Computed values

SiI2CH3* on Mo(110) by optB88-vdW//rev-vdW-DF2 (remark: the same calculation in rev-vdW-DF2 missed its lab check) → formation energy w.r.t. CH4(g) + SiH4(g) + HI(g) + H2(g) -2.84 eV
amorphous multicomponent oxide with In, Ga and Zn cations in a mole ratio of 1:3:2, In atom (bonded to 5 O; 3.02 Å from the defect) at an O vacancy holding one H (charge -1; as H on metal; the missing O was bonded to 2 In, 1 Ga and 1 Zn; nearest metals Ga at 1.8 Å, In at 1.9 Å, Zn at 2.6 Å, In at 3.0 Å and Ga at 3.6 Å) by r²SCAN (remark: such values missed their lab check, which had only other elements; a learned potential made the glass; it may ionize in a larger cell; metals trap two of the electrons, and in HSE06 such forms are almost never as stable as charge +1) → ¹¹⁵In C_Q -388 MHz, asymmetry parameter η of the electric field gradient tensor 0.64